First-principles data

Measurements on KClO4 (Pnma) find a formation enthalpy of -432.75 kJ/mol, or -0.74753 eV/atom (298 K). DFT-r2SCAN gives high-temperature cubic potassium chlorate(VII) a heat of formation of -0.7 eV per atom.